{"formula": "otherwise H-covered Si(001)-2×1, strained by −3.0% in its plane", "case": "reaction Cl* + H* → HCl(g) (recombinative desorption; both atoms leave one Si atom) with both atoms from the first of two neighbouring top atoms that aren't dimerised (SiH-Cl and SiH-H), 2.22 nm² cell", "xc": "RPBE//r2SCAN+rVV10", "remark": "not checked against measurements", "reaction energy with products at infinite separation [eV]": 1.69, "ΔE_rxn (adsorbed products, before desorption) [eV]": 1.67, "desorption energy of the gaseous product [eV]": 0.03}
{"formula": "cyclo[C(C(C)(CH3))CHCHC(CH2)CHCH]_ad + O_ad → cyclo[C(C(C)(CH3))CHCHC(CH)CHCH]_ad + OH_ad on the (10-11) surface of Ru", "xc": "rev-vdW-DF2", "remark": "not checked against measurements", "energy change of the surface reaction, each species adsorbed on its own [eV]": 0.51}